Computed values

Calculations on Ba2Ag4InGa3 in P-4m2 with r2SCAN yield a stiffness coefficient c12 of 20.9 GPa. Calculations on Al2 Fe1 Si2 in C2/m, monoclinic with r2SCAN yield a stiffness coefficient c11 of 281 GPa, a stiffness coefficient c12 of 96.9 GPa, a stiffness coefficient c13 of 63.9 GPa, a stiffness coefficient c22 of 205 GPa, a stiffness coefficient c23 of 89.7 GPa and a stiffness coefficient c33 of 262 GPa. With r2SCAN, we obtain for Ni6In2C in P4/mmm a stiffness coefficient c44 of 65.7 GPa. With r2SCAN+rVV10, we obtain for AgGe3Te4 in Pm a stiffness coefficient c46 of 4.4 GPa. With r2SCAN, we obtain for Ge3 La2 Pd4 Y1 in P-4m2, tetragonal a stiffness coefficient c44 of 12.3 GPa. With r2SCAN, we obtain for Cr2Co21B6 in Fm-3m a stiffness coefficient c44 of 100 GPa. Calculations on Li2NbO3 in P-1 with r2SCAN yield a stiffness coefficient c11 of 266 GPa, a stiffness coefficient c12 of 93.7 GPa, a stiffness coefficient c13 of 82.7 GPa, a stiffness coefficient c22 of 302 GPa, a stiffness coefficient c23 of 65.7 GPa and a stiffness coefficient c33 of 238 GPa. Calculations on Ga4 Pt1 Rh5 in P4/mmm, tetragonal with r2SCAN yield a stiffness coefficient c11 of 305 GPa, a stiffness coefficient c12 of 157 GPa, a stiffness coefficient c13 of 182 GPa, a stiffness coefficient c33 of 302 GPa, a stiffness coefficient c44 of 97.2 GPa and a stiffness coefficient c66 of 92.4 GPa. Calculations on Ti3MoCo2 in P4/mmm with r2SCAN yield a stiffness coefficient c44 of 50.7 GPa. With r2SCAN+rVV10, we obtain for As4 Au2 La3 in C2/m, monoclinic a stiffness coefficient c22 of 125 GPa and a stiffness coefficient c23 of 38.9 GPa. Calculations on Cr2 Hf1 S6 Sc1 in R3, rhombohedral with r2SCAN yield a stiffness coefficient c44 of 9.4 GPa and a stiffness coefficient c14 of 7.1 GPa. Calculations on Mn1 V5 W4 in P4/mmm, tetragonal with r2SCAN yield a stiffness coefficient c44 of 55.4 GPa and a stiffness coefficient c66 of 41.2 GPa. With r2SCAN, we obtain for Mg7 Rh2 Sn2 in Immm, orthorhombic a stiffness coefficient c44 of 12.0 GPa. With r2SCAN, we obtain for Ag1 Cu3 Sn4 Sr2 in P-4m2, tetragonal a stiffness coefficient c44 of 16.8 GPa. With r2SCAN, we obtain for BaCa2IrO5 in Immm a stiffness coefficient c11 of 344 GPa, a stiffness coefficient c12 of 51.3 GPa, a stiffness coefficient c13 of 86.1 GPa, a stiffness coefficient c22 of 240 GPa, a stiffness coefficient c23 of 74.7 GPa and a stiffness coefficient c33 of 241 GPa. With r2SCAN+U, we obtain for Fe3(AsO4)2(O2)4 in P-1 a stiffness coefficient c24 of 2.5 GPa, a stiffness coefficient c25 of 12.0 GPa, a stiffness coefficient c26 of 6.3 GPa, a stiffness coefficient c34 of 7.2 GPa, a stiffness coefficient c35 of 22.7 GPa and a stiffness coefficient c36 of 0.3 GPa.